GB diffusion of Al in bcc Mo (along the Σ5(310)[001] STGB) | DFT-PBEsol (remark: the same calculation in r2SCAN missed its lab check) | segregation energy from its most stable site in bulk Mo (negative if bound): -0.09 eV